- Li2Co3F8 (R-3m, rhombohedral): rev-vdW-DF2 (remark: doubtful: the gap is so narrow that the bands may be crossed or inverted) computed bandgap 0.12 eV
- CdHgTe2 (P-4m2, tetragonal), 2 GPa: HSE06 computed bandgap 0.74 eV